Calculated properties

formula; symmetry; method; result
orthorhombic TiGeO4; Cmmm, No. 65; DFT-r2SCAN; "D_calc 5.17 g/cm^3; energy relative to the most stable decomposition products 15 meV/atom; cohesive energy 5.88 eV/atom"
orthorhombic Sr4RuNbO8 (strontium ruthenium niobium oxide); Cmmm, No. 65; DFT-r2SCAN; atomic volume 14.2 Å^3/atom
TiNiGe; Pnma; DFT-r2SCAN; "elastic shear modulus 92 GPa; elastic modulus (E) 234 GPa"
orthorhombic MgFeCrO4 (magnesium iron chromium oxide); Imma, No. 74; DFT-HSE06; "max. atomic moment 4.05 μB; magnetic polarization J 0.32 T; energy of the lowest non-ferromagnetic order relative to the ferromagnetic state -34 meV per magnetic atom"